Computed values

PBE run on ordered AlP0.5As0.5 [P3m1], -2.4% [0001] uniaxial strain, lateral dimensions fixed finished: calculated E_gap = 1.63 eV